Relaxed structures from a DFT study of SiH3N(CH3)2 adsorbed on Si-terminated MnP-type RhSi(011) (axes b < a < c) precovered with 3.8 PF3 per nm²

They can include metastable forms and reference structures, such as a clean host or a free molecule. Learned potentials proposed many of the starting structures, and made any amorphous part.

A slab (C2F18H9NP6Rh48Si49), relaxed in rev-vdW-DF2 with the first 48 atoms held:
133
Lattice="13.2151 0 0 -5.5688 11.9845 0 0 0 27.5" pbc="T T F"
Si 12.645 1.027 6
Si 5.431 1.414 6
Si 7.949 4.023 6
Si 0.735 4.41 6
Si 3.253 7.019 6
Si 9.255 7.406 6
Si -1.443 10.016 6
Si 4.559 10.403 6
Rh 10.353 0.718 6.726
Rh 1.421 2.201 6.726
Rh 5.657 3.714 6.726
Rh 9.94 5.197 6.726
Rh 0.961 6.71 6.726
Rh 5.244 8.194 6.726
Rh -3.735 9.707 6.726
Rh 0.548 11.19 6.726
Rh 3.475 0.243 6.992
Rh 7.711 1.756 6.992
Rh -1.221 3.239 6.992
Rh 3.015 4.752 6.992
Rh 7.298 6.235 6.992
Rh -1.681 7.748 6.992
Rh 2.602 9.231 6.992
Rh 6.838 10.744 6.992
Si 3.701 2.543 7.718
Si 9.702 2.93 7.718
Si -0.995 5.539 7.718
Si 5.006 5.926 7.718
Si 7.524 8.535 7.718
Si 0.31 8.922 7.718
Si 2.828 11.531 7.718
Si -4.386 11.918 7.718
Si 0.161 2.173 8.795
Si 6.162 2.559 8.795
Si 8.68 5.169 8.795
Si 1.466 5.556 8.795
Si 3.984 8.165 8.795
Si -3.23 8.552 8.795
Si -0.712 11.161 8.795
Si 5.289 11.548 8.795
Rh 6.848 0.35 9.521
Rh 11.084 1.863 9.521
Rh 2.152 3.346 9.521
Rh 6.388 4.859 9.521
Rh -2.544 6.343 9.521
Rh 1.692 7.856 9.521
Rh 5.975 9.339 9.521
Rh -3.004 10.852 9.521
Rh 4.211 1.405 9.739
Rh 8.448 2.922 9.736
Rh -0.486 4.403 9.745
Rh 8.057 7.402 9.735
Rh 3.35 10.386 9.744
Rh 7.579 11.9 9.736
Rh 3.776 5.928 9.765
Rh -0.961 8.868 9.815
Si 1.059 10.08 10.44
Si 9.122 0.713 10.455
Si 1.892 1.101 10.524
Si 4.457 3.679 10.544
Si 10.412 4.098 10.537
Si 5.771 7.094 10.502
Si 8.256 9.695 10.482
Si -0.279 6.66 10.552
Si 5.604 0.505 11.629
Si 11.749 0.776 11.606
Si 0.91 3.468 11.612
Si 9.453 6.459 11.648
Si 2.309 6.738 11.568
Si 4.831 9.409 11.648
Si -2.391 9.799 11.625
Si 7.022 3.805 11.654
Rh 3.296 0.197 12.236
Rh 7.708 1.6 12.258
Rh -1.373 3.175 12.254
Rh 3.028 4.57 12.285
Rh 7.123 6.173 12.276
Rh 2.509 9.129 12.289
Rh 6.867 10.573 12.264
Rh 8.836 8.614 12.517
Rh -0.14 10.18 12.459
Rh 4.145 11.598 12.45
Rh 4.504 7.148 12.692
Rh -1.714 7.674 12.713
Rh 0.665 1.178 12.849
Rh 9.213 4.147 12.849
Rh 0.353 5.653 12.789
Rh 5.031 2.604 12.867
Si 0.614 8.002 12.935
Si 9.959 1.896 12.962
Si 2.693 2.356 13.022
Si -1.974 5.309 13.037
Si 1.851 11.335 13.009
Si 5.255 4.956 13.066
Si -4.138 10.918 13.056
Si 6.595 8.355 13.27
H 3.303 8.119 13.542
P -1.959 8.359 14.794
P -0.185 1.253 14.892
P 0.924 5.294 14.927
P 5.204 1.908 14.97
P 8.726 4.088 15.016
H 4.889 10.033 15.012
Si 4.752 7.119 15.051
N 6.182 8.339 15.158
F -2.348 9.831 15.247
F 11.598 0.656 15.251
F 4.475 0.586 15.456
F 1.791 4.111 15.538
F 7.273 4.275 15.642
F 1.776 6.468 15.577
H 7.743 6.966 15.582
C 5.706 9.662 15.647
H 6.539 10.373 15.6
F 6.602 1.584 15.658
F -0.395 2.612 15.672
F -0.651 8.259 15.707
H 5.276 5.925 15.788
F -2.909 7.6 15.804
F 9.138 2.801 15.853
F 0.611 0.499 16.047
F 9.452 5.134 15.964
F -0.227 5.299 16.019
H 3.766 7.772 15.952
C 7.321 7.888 15.995
H 8.094 8.668 16.003
F 4.651 2.869 16.102
P 1.667 10.714 16.566
H 5.353 9.569 16.685
F 3.106 11.372 16.782
H 6.974 7.704 17.024
F 2.005 9.285 17.184
F 0.955 11.333 17.844

A slab (C2F18H9NP6Rh48Si49), relaxed in rev-vdW-DF2 with the first 48 atoms held:
133
Lattice="13.2151 0 0 -5.5688 11.9845 0 0 0 27.5" pbc="T T F"
Si 12.645 1.027 6
Si 5.431 1.414 6
Si 7.949 4.023 6
Si 0.735 4.41 6
Si 3.253 7.019 6
Si 9.255 7.406 6
Si -1.443 10.016 6
Si 4.559 10.403 6
Rh 10.353 0.718 6.726
Rh 1.421 2.201 6.726
Rh 5.657 3.714 6.726
Rh 9.94 5.197 6.726
Rh 0.961 6.71 6.726
Rh 5.244 8.194 6.726
Rh -3.735 9.707 6.726
Rh 0.548 11.19 6.726
Rh 3.475 0.243 6.992
Rh 7.711 1.756 6.992
Rh -1.221 3.239 6.992
Rh 3.015 4.752 6.992
Rh 7.298 6.235 6.992
Rh -1.681 7.748 6.992
Rh 2.602 9.231 6.992
Rh 6.838 10.744 6.992
Si 3.701 2.543 7.718
Si 9.702 2.93 7.718
Si -0.995 5.539 7.718
Si 5.006 5.926 7.718
Si 7.524 8.535 7.718
Si 0.31 8.922 7.718
Si 2.828 11.531 7.718
Si -4.386 11.918 7.718
Si 0.161 2.173 8.795
Si 6.162 2.559 8.795
Si 8.68 5.169 8.795
Si 1.466 5.556 8.795
Si 3.984 8.165 8.795
Si -3.23 8.552 8.795
Si -0.712 11.161 8.795
Si 5.289 11.548 8.795
Rh 6.848 0.35 9.521
Rh 11.084 1.863 9.521
Rh 2.152 3.346 9.521
Rh 6.388 4.859 9.521
Rh -2.544 6.343 9.521
Rh 1.692 7.856 9.521
Rh 5.975 9.339 9.521
Rh -3.004 10.852 9.521
Rh 4.213 1.403 9.738
Rh 8.453 2.902 9.724
Rh -0.485 4.395 9.733
Rh 3.758 5.907 9.733
Rh 8.043 7.397 9.726
Rh -0.941 8.913 9.735
Rh 3.343 10.389 9.733
Rh 7.572 11.906 9.739
Si -0.263 6.697 10.449
Si 9.16 0.679 10.528
Si 1.895 1.096 10.524
Si 4.462 3.673 10.491
Si 10.404 4.102 10.547
Si 5.715 7.103 10.52
Si 8.246 9.699 10.469
Si 1.026 10.082 10.52
Si 5.586 0.436 11.609
Si 11.691 0.794 11.645
Si 0.908 3.402 11.616
Si 7.069 3.772 11.598
Si 9.48 6.418 11.639
Si 2.363 6.774 11.619
Si 4.73 9.452 11.645
Si -2.362 9.764 11.622
Rh 3.299 0.176 12.243
Rh 7.728 1.574 12.241
Rh 3.05 4.533 12.21
Rh 7.141 6.173 12.216
Rh -1.656 7.547 12.225
Rh 2.436 9.171 12.233
Rh -1.41 3.178 12.258
Rh 6.826 10.579 12.278
Rh 0.36 5.589 12.427
Rh 8.846 8.612 12.466
Rh 0.67 1.173 12.804
Rh 5.072 2.577 12.815
Rh 9.211 4.244 12.848
Rh 4.498 7.143 12.834
Rh -0.221 10.117 12.825
Rh 4.158 11.618 12.841
Si 5.27 4.927 12.913
Si 2.737 2.345 13.049
Si 0.579 7.877 13.013
Si 6.562 8.337 13.021
Si -4.152 10.905 13.031
Si 1.818 11.323 12.997
Si 9.913 2.005 13.064
Si -1.871 5.354 13.205
P 8.518 4.981 14.845
P 0.087 1.678 14.872
P 5.661 2.019 14.877
P -1.072 10.005 14.886
P 3.899 6.937 14.974
P 4.337 11.146 15.008
H -1.624 5.364 15.068
F 8.965 6.468 15.195
F 0.413 3.17 15.318
F -2.065 8.818 15.262
F 5.876 0.528 15.392
F 7.044 5.13 15.439
F 11.855 1.614 15.538
F 7.006 2.553 15.519
F 2.498 7.396 15.566
F -1.954 11.144 15.553
F 3.884 5.493 15.651
F 3.457 10.005 15.67
F 5.708 10.769 15.707
F 9.469 0.313 16.007
F 4.694 2.479 16.047
H -0.028 6.889 15.99
F 0.854 0.968 16.07
F 9.155 4.309 16.147
F 4.828 7.622 16.058
F -0.063 9.8 16.091
Si -1.133 6.014 16.455
H -2.368 6.672 16.939
H 1.488 5.232 17.158
N -0.55 4.941 17.637
H 1.081 3.578 17.683
C 0.863 4.646 17.844
H -1.384 3.054 18.148
H 10.724 4.444 18.306
C -1.45 4.119 18.436
H 1.149 4.901 18.88
H -1.19 4.202 19.505

A slab (C2F18H9NP6Rh48Si49), relaxed in rev-vdW-DF2 with the first 48 atoms held:
133
Lattice="13.2151 0 0 -5.5688 11.9845 0 0 0 27.5" pbc="T T F"
Si 12.645 1.027 6
Si 5.431 1.414 6
Si 7.949 4.023 6
Si 0.735 4.41 6
Si 3.253 7.019 6
Si 9.255 7.406 6
Si -1.443 10.016 6
Si 4.559 10.403 6
Rh 10.353 0.718 6.726
Rh 1.421 2.201 6.726
Rh 5.657 3.714 6.726
Rh 9.94 5.197 6.726
Rh 0.961 6.71 6.726
Rh 5.244 8.194 6.726
Rh -3.735 9.707 6.726
Rh 0.548 11.19 6.726
Rh 3.475 0.243 6.992
Rh 7.711 1.756 6.992
Rh -1.221 3.239 6.992
Rh 3.015 4.752 6.992
Rh 7.298 6.235 6.992
Rh -1.681 7.748 6.992
Rh 2.602 9.231 6.992
Rh 6.838 10.744 6.992
Si 3.701 2.543 7.718
Si 9.702 2.93 7.718
Si -0.995 5.539 7.718
Si 5.006 5.926 7.718
Si 7.524 8.535 7.718
Si 0.31 8.922 7.718
Si 2.828 11.531 7.718
Si -4.386 11.918 7.718
Si 0.161 2.173 8.795
Si 6.162 2.559 8.795
Si 8.68 5.169 8.795
Si 1.466 5.556 8.795
Si 3.984 8.165 8.795
Si -3.23 8.552 8.795
Si -0.712 11.161 8.795
Si 5.289 11.548 8.795
Rh 6.848 0.35 9.521
Rh 11.084 1.863 9.521
Rh 2.152 3.346 9.521
Rh 6.388 4.859 9.521
Rh -2.544 6.343 9.521
Rh 1.692 7.856 9.521
Rh 5.975 9.339 9.521
Rh -3.004 10.852 9.521
Rh 8.45 2.918 9.723
Rh -0.482 4.396 9.732
Rh 3.748 5.917 9.731
Rh 8.038 7.402 9.743
Rh -0.935 8.915 9.726
Rh 3.351 10.392 9.739
Rh 7.589 11.907 9.742
Rh 4.194 1.372 9.829
Si 9.134 0.713 10.461
Si 4.419 3.719 10.458
Si 10.414 4.091 10.525
Si -0.233 6.677 10.526
Si 5.712 7.095 10.535
Si 8.281 9.675 10.495
Si 1.062 10.078 10.476
Si 1.892 1.092 10.578
Si 5.665 0.473 11.649
Si 11.748 0.801 11.621
Si 0.907 3.488 11.627
Si 7.048 3.796 11.614
Si 9.418 6.453 11.616
Si 2.314 6.808 11.648
Si 4.733 9.417 11.639
Si -2.355 9.805 11.604
Rh 7.744 1.605 12.223
Rh -1.381 3.19 12.236
Rh 7.129 6.176 12.243
Rh -1.668 7.581 12.229
Rh 6.856 10.554 12.213
Rh 3.002 4.621 12.262
Rh 2.444 9.162 12.277
Rh 5.018 2.658 12.462
Rh -0.147 10.171 12.51
Rh 4.167 11.609 12.459
Rh 3.427 0.174 12.704
Rh 0.708 1.175 12.827
Rh 9.191 4.162 12.845
Rh 0.332 5.63 12.836
Rh 4.51 7.166 12.843
Rh 8.864 8.589 12.808
Si -4.161 10.921 12.924
Si 9.962 1.912 13.025
Si 5.263 4.921 13.016
Si -2 5.358 12.989
Si 0.536 7.993 13.045
Si 6.544 8.353 13.04
Si 2.719 2.448 13.057
Si 1.89 11.351 13.106
P -1.412 11.977 14.774
P 8.396 4.165 14.92
P 9.355 8.182 14.931
H 1.74 11.514 14.851
P -0.014 1.011 14.955
P 0.437 5.203 15.022
P 4.045 7.3 15.004
F 5.252 1.025 15.284
F 7.241 3.164 15.36
F 11.718 1.305 15.452
F -3.108 6.9 15.502
F -0.758 10.697 15.458
F 7.757 5.45 15.595
F 2.611 7.612 15.629
F -0.586 4.197 15.703
F -2.948 9.254 15.662
F 7.765 11.583 15.68
F 1.745 4.694 15.761
F 4.832 8.418 15.82
H 3.731 10.614 15.821
F 3.098 0.266 15.923
H 8.766 1.086 15.972
F 4.41 6.095 15.973
F 0.125 6.428 15.984
F 8.177 8.208 15.993
F 0.741 1.85 16.061
F 9.407 3.821 16.095
Si 2.73 11.671 16.096
H 2.216 9.327 17.543
N 1.903 11.418 17.557
H 6.974 1.474 17.787
H 0.528 9.82 17.852
C 1.587 10.077 18.04
H 5.621 0.346 18.075
C 6.708 0.494 18.205
H 1.769 10.017 19.126
H 6.925 0.504 19.287

A slab (C2F18H9NP6Rh48Si49), relaxed in rev-vdW-DF2 with the first 48 atoms held:
133
Lattice="13.2151 0 0 -5.5688 11.9845 0 0 0 27.5" pbc="T T F"
Si 12.645 1.027 6
Si 5.431 1.414 6
Si 7.949 4.023 6
Si 0.735 4.41 6
Si 3.253 7.019 6
Si 9.255 7.406 6
Si -1.443 10.016 6
Si 4.559 10.403 6
Rh 10.353 0.718 6.726
Rh 1.421 2.201 6.726
Rh 5.657 3.714 6.726
Rh 9.94 5.197 6.726
Rh 0.961 6.71 6.726
Rh 5.244 8.194 6.726
Rh -3.735 9.707 6.726
Rh 0.548 11.19 6.726
Rh 3.475 0.243 6.992
Rh 7.711 1.756 6.992
Rh -1.221 3.239 6.992
Rh 3.015 4.752 6.992
Rh 7.298 6.235 6.992
Rh -1.681 7.748 6.992
Rh 2.602 9.231 6.992
Rh 6.838 10.744 6.992
Si 3.701 2.543 7.718
Si 9.702 2.93 7.718
Si -0.995 5.539 7.718
Si 5.006 5.926 7.718
Si 7.524 8.535 7.718
Si 0.31 8.922 7.718
Si 2.828 11.531 7.718
Si -4.386 11.918 7.718
Si 0.161 2.173 8.795
Si 6.162 2.559 8.795
Si 8.68 5.169 8.795
Si 1.466 5.556 8.795
Si 3.984 8.165 8.795
Si -3.23 8.552 8.795
Si -0.712 11.161 8.795
Si 5.289 11.548 8.795
Rh 6.848 0.35 9.521
Rh 11.084 1.863 9.521
Rh 2.152 3.346 9.521
Rh 6.388 4.859 9.521
Rh -2.544 6.343 9.521
Rh 1.692 7.856 9.521
Rh 5.975 9.339 9.521
Rh -3.004 10.852 9.521
Rh 4.211 1.405 9.739
Rh 8.447 2.922 9.736
Rh -0.486 4.403 9.744
Rh 8.057 7.402 9.735
Rh 3.35 10.386 9.744
Rh 7.579 11.9 9.736
Rh 3.776 5.928 9.765
Rh -0.961 8.868 9.815
Si 1.059 10.08 10.44
Si 9.122 0.713 10.455
Si 1.892 1.101 10.524
Si 4.457 3.679 10.544
Si 10.412 4.098 10.537
Si 5.771 7.094 10.502
Si 8.256 9.695 10.482
Si -0.279 6.66 10.553
Si 5.604 0.505 11.629
Si 11.749 0.776 11.607
Si 0.91 3.469 11.613
Si 9.453 6.459 11.648
Si 2.308 6.738 11.568
Si 4.831 9.409 11.648
Si -2.391 9.799 11.625
Si 7.023 3.805 11.654
Rh 3.296 0.197 12.236
Rh 7.708 1.6 12.258
Rh -1.373 3.175 12.254
Rh 3.027 4.57 12.285
Rh 7.123 6.174 12.276
Rh 2.509 9.129 12.289
Rh 6.867 10.574 12.264
Rh 8.835 8.614 12.518
Rh -0.14 10.18 12.459
Rh 4.145 11.598 12.45
Rh 4.504 7.148 12.691
Rh -1.714 7.674 12.713
Rh 0.665 1.178 12.849
Rh 9.213 4.148 12.849
Rh 0.353 5.653 12.79
Rh 5.031 2.604 12.867
Si 0.614 8.003 12.936
Si 9.959 1.896 12.962
Si 2.693 2.356 13.022
Si -1.974 5.309 13.037
Si 1.851 11.335 13.008
Si 5.255 4.956 13.066
Si -4.138 10.918 13.055
Si 6.595 8.356 13.271
H 3.303 8.12 13.542
P -1.96 8.36 14.794
P -0.184 1.252 14.892
P 0.923 5.295 14.928
P 5.205 1.908 14.97
P 8.727 4.089 15.016
H 4.881 10.031 15.006
Si 4.751 7.118 15.05
N 6.178 8.341 15.158
F -2.346 9.833 15.245
F 11.597 0.659 15.252
F 4.476 0.586 15.456
F 1.792 4.113 15.538
F 7.273 4.275 15.642
F 1.772 6.471 15.579
H 7.739 6.971 15.591
C 5.697 9.663 15.644
H 6.528 10.376 15.598
F 6.603 1.584 15.658
F -0.391 2.611 15.675
F -0.654 8.257 15.708
H 5.279 5.924 15.786
F -2.913 7.604 15.803
F 9.139 2.803 15.854
F 0.61 0.494 16.046
F 9.451 5.136 15.963
F -0.228 5.297 16.02
H 3.764 7.766 15.952
C 7.315 7.893 16
H 8.088 8.675 16.005
F 4.652 2.869 16.102
P 1.673 10.717 16.57
H 5.341 9.572 16.681
F 3.108 11.381 16.791
H 6.967 7.714 17.028
F 2.013 9.29 17.194
F 0.952 11.337 17.844

A slab (C2F18H9NP6Rh48Si49), relaxed in rev-vdW-DF2 with the first 48 atoms held:
133
Lattice="13.2151 0 0 -5.5688 11.9845 0 0 0 27.5" pbc="T T F"
Si 12.645 1.027 6
Si 5.431 1.414 6
Si 7.949 4.023 6
Si 0.735 4.41 6
Si 3.253 7.019 6
Si 9.255 7.406 6
Si -1.443 10.016 6
Si 4.559 10.403 6
Rh 10.353 0.718 6.726
Rh 1.421 2.201 6.726
Rh 5.657 3.714 6.726
Rh 9.94 5.197 6.726
Rh 0.961 6.71 6.726
Rh 5.244 8.194 6.726
Rh -3.735 9.707 6.726
Rh 0.548 11.19 6.726
Rh 3.475 0.243 6.992
Rh 7.711 1.756 6.992
Rh -1.221 3.239 6.992
Rh 3.015 4.752 6.992
Rh 7.298 6.235 6.992
Rh -1.681 7.748 6.992
Rh 2.602 9.231 6.992
Rh 6.838 10.744 6.992
Si 3.701 2.543 7.718
Si 9.702 2.93 7.718
Si -0.995 5.539 7.718
Si 5.006 5.926 7.718
Si 7.524 8.535 7.718
Si 0.31 8.922 7.718
Si 2.828 11.531 7.718
Si -4.386 11.918 7.718
Si 0.161 2.173 8.795
Si 6.162 2.559 8.795
Si 8.68 5.169 8.795
Si 1.466 5.556 8.795
Si 3.984 8.165 8.795
Si -3.23 8.552 8.795
Si -0.712 11.161 8.795
Si 5.289 11.548 8.795
Rh 6.848 0.35 9.521
Rh 11.084 1.863 9.521
Rh 2.152 3.346 9.521
Rh 6.388 4.859 9.521
Rh -2.544 6.343 9.521
Rh 1.692 7.856 9.521
Rh 5.975 9.339 9.521
Rh -3.004 10.852 9.521
Rh 4.214 1.401 9.735
Rh 8.455 2.913 9.731
Rh -0.482 4.395 9.729
Rh 3.759 5.907 9.726
Rh 8.037 7.394 9.73
Rh -0.945 8.91 9.731
Rh 3.348 10.394 9.733
Rh 7.573 11.902 9.736
Si -0.259 6.695 10.446
Si 9.154 0.682 10.506
Si 1.894 1.095 10.526
Si 4.465 3.675 10.498
Si 10.418 4.095 10.517
Si 5.713 7.102 10.544
Si 8.249 9.696 10.473
Si 1.018 10.09 10.527
Si 5.582 0.443 11.625
Si 11.721 0.773 11.633
Si 0.911 3.417 11.614
Si 7.032 3.771 11.614
Si 9.44 6.428 11.629
Si 2.376 6.777 11.607
Si -2.353 9.787 11.638
Si 4.75 9.421 11.655
Rh 3.302 0.184 12.243
Rh 7.719 1.562 12.215
Rh -1.39 3.163 12.248
Rh 3.048 4.551 12.203
Rh 7.127 6.175 12.244
Rh -1.671 7.563 12.225
Rh 2.44 9.178 12.214
Rh 6.832 10.565 12.276
Rh 0.348 5.606 12.448
Rh 8.851 8.614 12.469
Rh 0.676 1.173 12.826
Rh 5.046 2.592 12.822
Rh 9.201 4.174 12.78
Rh 4.147 11.59 12.808
Rh 4.492 7.156 12.863
Rh -0.214 10.118 12.871
Si 9.931 1.954 12.986
Si 2.716 2.361 13.025
Si 5.261 4.941 12.961
Si -1.92 5.347 13.021
Si 0.585 7.892 12.953
Si -4.143 10.906 13.046
Si 1.808 11.329 13.01
Si 6.584 8.332 13.126
P 0.111 1.615 14.926
P 8.677 4.517 14.908
P 5.308 2.065 14.964
P 3.737 6.978 14.965
P -0.878 9.875 14.992
P 4.312 11.171 14.978
F 11.856 1.617 15.527
F 0.541 3.034 15.482
F 7.211 4.608 15.519
F 9.221 5.874 15.528
F 2.334 7.538 15.451
H 7.122 8.474 15.503
F 4.429 0.914 15.607
F 6.699 1.631 15.588
F 3.564 5.541 15.611
F -0.981 8.414 15.611
F -2.272 10.386 15.551
F 3.458 10.034 15.674
F 5.697 10.833 15.671
F 9.439 0.355 15.947
F 4.943 3.171 16.03
F 9.28 3.555 16.015
H 8.811 8.277 16.039
F 0.783 0.748 16.072
F 4.63 7.592 16.121
H 8.037 9.893 16.09
F 0.056 10.478 16.114
C 7.88 8.821 16.274
H 6.736 6.581 17.412
N 7.457 8.579 17.62
H 8.448 6.736 17.898
C 7.444 7.178 18.017
H 7.154 11.104 18.204
H 5.129 9.772 18.382
Si 6.615 9.767 18.574
H 7.153 7.085 19.072
H 6.886 9.44 20.003

A slab (C2F18H9NP6Rh48Si49), relaxed in rev-vdW-DF2 with the first 48 atoms held:
133
Lattice="13.2151 0 0 -5.5688 11.9845 0 0 0 27.5" pbc="T T F"
Si 12.645 1.027 6
Si 5.431 1.414 6
Si 7.949 4.023 6
Si 0.735 4.41 6
Si 3.253 7.019 6
Si 9.255 7.406 6
Si -1.443 10.016 6
Si 4.559 10.403 6
Rh 10.353 0.718 6.726
Rh 1.421 2.201 6.726
Rh 5.657 3.714 6.726
Rh 9.94 5.197 6.726
Rh 0.961 6.71 6.726
Rh 5.244 8.194 6.726
Rh -3.735 9.707 6.726
Rh 0.548 11.19 6.726
Rh 3.475 0.243 6.992
Rh 7.711 1.756 6.992
Rh -1.221 3.239 6.992
Rh 3.015 4.752 6.992
Rh 7.298 6.235 6.992
Rh -1.681 7.748 6.992
Rh 2.602 9.231 6.992
Rh 6.838 10.744 6.992
Si 3.701 2.543 7.718
Si 9.702 2.93 7.718
Si -0.995 5.539 7.718
Si 5.006 5.926 7.718
Si 7.524 8.535 7.718
Si 0.31 8.922 7.718
Si 2.828 11.531 7.718
Si -4.386 11.918 7.718
Si 0.161 2.173 8.795
Si 6.162 2.559 8.795
Si 8.68 5.169 8.795
Si 1.466 5.556 8.795
Si 3.984 8.165 8.795
Si -3.23 8.552 8.795
Si -0.712 11.161 8.795
Si 5.289 11.548 8.795
Rh 6.848 0.35 9.521
Rh 11.084 1.863 9.521
Rh 2.152 3.346 9.521
Rh 6.388 4.859 9.521
Rh -2.544 6.343 9.521
Rh 1.692 7.856 9.521
Rh 5.975 9.339 9.521
Rh -3.004 10.852 9.521
Rh 4.211 1.393 9.739
Rh 8.446 2.919 9.726
Rh -0.49 4.393 9.723
Rh 3.349 10.389 9.718
Rh 7.581 11.902 9.724
Rh 3.773 5.923 9.751
Rh 8.05 7.41 9.762
Rh -0.951 8.875 9.768
Si 9.127 0.705 10.436
Si 8.273 9.706 10.442
Si 1.905 1.096 10.543
Si 4.471 3.669 10.534
Si 10.411 4.078 10.525
Si -0.252 6.651 10.542
Si 5.751 7.09 10.537
Si 1.004 10.1 10.522
Si 11.784 0.754 11.601
Si 0.918 3.481 11.607
Si 9.391 6.375 11.598
Si 2.281 6.763 11.573
Si -2.313 9.839 11.603
Si 5.607 0.514 11.657
Si 7.047 3.815 11.658
Si 4.803 9.366 11.666
Rh 7.739 1.603 12.237
Rh -1.345 3.16 12.214
Rh 3.03 4.577 12.219
Rh 2.445 9.168 12.196
Rh 6.888 10.526 12.214
Rh 3.323 0.207 12.302
Rh 7.116 6.19 12.331
Rh -1.766 7.6 12.43
Rh 4.188 11.577 12.427
Rh 8.869 8.561 12.566
Rh 4.45 7.141 12.734
Rh 0.352 5.668 12.845
Rh 0.684 1.179 12.851
Si 9.997 1.875 12.932
Rh 5.04 2.642 12.898
Rh 9.241 4.119 12.861
Rh -0.152 10.219 12.874
Si 1.926 11.353 12.944
Si 2.704 2.381 13.022
Si 5.269 4.963 13.021
Si -1.945 5.273 12.992
Si 0.574 8.003 12.97
Si -4.136 10.922 12.99
Si 6.6 8.356 13.332
H 3.345 6.806 13.911
P -2.909 7.987 14.444
P -0.106 1.286 14.914
P 0.881 5.398 15.003
Si 4.329 7.798 15.015
H 5.433 10.542 14.99
P 5.071 2.489 15.128
P 8.976 3.907 15.08
P -0.193 10.431 15.116
F 9.468 6.833 15.152
N 6.058 8.523 15.193
F 11.638 0.823 15.322
F -1.652 7.777 15.447
H 3.463 8.943 15.402
F -3.419 9.225 15.351
F 1.887 4.325 15.596
F 1.615 6.67 15.638
F 0.747 11.616 15.626
F 8.934 2.454 15.721
F -0.168 2.659 15.692
C 6.024 9.926 15.678
H 7.051 10.311 15.727
F 4.694 3.868 15.837
H 6.973 6.682 15.75
F 4.021 1.594 15.913
F 7.806 4.548 15.944
F 0.658 0.471 16.047
F 6.324 2.187 16.034
F 10.185 4.419 15.967
F 0.517 9.308 15.984
F -0.237 5.293 16.111
H 4.341 6.78 16.105
C 6.859 7.698 16.143
F -1.394 10.738 16.091
H 7.844 8.157 16.279
H 5.572 9.959 16.682
H 6.339 7.657 17.111

A slab (C2F18H9NP6Rh48Si49), relaxed in rev-vdW-DF2 with the first 48 atoms held:
133
Lattice="13.2151 0 0 -5.5688 11.9845 0 0 0 30" pbc="T T F"
Si 12.645 1.027 6
Si 5.431 1.414 6
Si 7.949 4.023 6
Si 0.735 4.41 6
Si 3.253 7.019 6
Si 9.255 7.406 6
Si -1.443 10.016 6
Si 4.559 10.403 6
Rh 10.353 0.718 6.726
Rh 1.421 2.201 6.726
Rh 5.657 3.714 6.726
Rh 9.94 5.197 6.726
Rh 0.961 6.71 6.726
Rh 5.244 8.194 6.726
Rh -3.735 9.707 6.726
Rh 0.548 11.19 6.726
Rh 3.475 0.243 6.992
Rh 7.711 1.756 6.992
Rh -1.221 3.239 6.992
Rh 3.015 4.752 6.992
Rh 7.298 6.235 6.992
Rh -1.681 7.748 6.992
Rh 2.602 9.231 6.992
Rh 6.838 10.744 6.992
Si 3.701 2.543 7.718
Si 9.702 2.93 7.718
Si -0.995 5.539 7.718
Si 5.006 5.926 7.718
Si 7.524 8.535 7.718
Si 0.31 8.922 7.718
Si 2.828 11.531 7.718
Si -4.386 11.918 7.718
Si 0.161 2.173 8.795
Si 6.162 2.559 8.795
Si 8.68 5.169 8.795
Si 1.466 5.556 8.795
Si 3.984 8.165 8.795
Si -3.23 8.552 8.795
Si -0.712 11.161 8.795
Si 5.289 11.548 8.795
Rh 6.848 0.35 9.521
Rh 11.084 1.863 9.521
Rh 2.152 3.346 9.521
Rh 6.388 4.859 9.521
Rh -2.544 6.343 9.521
Rh 1.692 7.856 9.521
Rh 5.975 9.339 9.521
Rh -3.004 10.852 9.521
Rh 4.214 1.4 9.736
Rh 8.455 2.911 9.731
Rh -0.482 4.397 9.73
Rh 3.76 5.907 9.725
Rh 8.038 7.395 9.731
Rh -0.945 8.911 9.732
Rh 3.345 10.393 9.731
Rh 7.572 11.9 9.735
Si -0.26 6.697 10.448
Si 9.155 0.681 10.513
Si 1.893 1.094 10.529
Si 4.466 3.674 10.496
Si 10.414 4.097 10.522
Si 5.713 7.099 10.535
Si 8.253 9.695 10.482
Si 1.017 10.092 10.531
Si 5.59 0.441 11.631
Si 11.724 0.784 11.634
Si 0.912 3.421 11.614
Si 7.039 3.77 11.615
Si 9.443 6.438 11.631
Si 2.374 6.778 11.606
Si 4.742 9.438 11.644
Si -2.354 9.792 11.64
Rh 3.304 0.188 12.248
Rh 7.723 1.563 12.225
Rh 3.049 4.55 12.196
Rh 7.131 6.177 12.243
Rh -1.67 7.57 12.23
Rh 2.443 9.183 12.219
Rh -1.39 3.172 12.25
Rh 6.833 10.575 12.285
Rh 0.348 5.61 12.45
Rh 8.849 8.625 12.494
Rh 0.677 1.183 12.835
Rh 5.049 2.593 12.823
Rh 9.203 4.188 12.797
Rh 4.162 11.602 12.823
Rh 4.487 7.148 12.854
Rh -0.207 10.123 12.87
Si 9.932 1.968 12.998
Si 2.72 2.365 13.021
Si 5.265 4.939 12.955
Si -1.921 5.355 13.027
Si 0.587 7.896 12.956
Si 1.823 11.33 13.032
Si 6.567 8.333 13.06
Si -4.141 10.918 13.058
P 0.112 1.68 14.925
P 8.667 4.561 14.922
P 5.301 2.075 14.969
P 3.725 6.945 14.955
P -0.875 9.875 14.991
P 4.437 11.179 14.983
F 0.582 3.102 15.445
F 11.856 1.742 15.522
F 7.196 4.623 15.523
F 3.41 5.503 15.53
F 9.172 5.939 15.524
F 2.386 7.618 15.476
F -2.281 10.369 15.535
F 4.416 0.927 15.61
F 6.688 1.643 15.601
F -0.956 8.417 15.614
F 5.869 10.956 15.627
F 3.716 9.964 15.697
F 9.5 0.315 15.977
F 4.928 3.188 16.024
F 9.288 3.627 16.041
F 0.757 0.826 16.095
F 4.686 7.412 16.121
H 8.4 8.837 16.086
F 0.042 10.501 16.115
H 7.66 7.463 16.959
C 7.854 8.542 17.011
H 6.883 9.066 17.002
H -3.779 10.734 17.607
N 8.592 8.87 18.216
H -2.335 7.399 18.348
C -4.41 10.295 18.403
H 7.839 10.832 18.391
Si 9.572 7.694 19.027
H 8.806 6.416 19.09
H -3.925 10.487 19.37
H -3.349 8.234 20.385
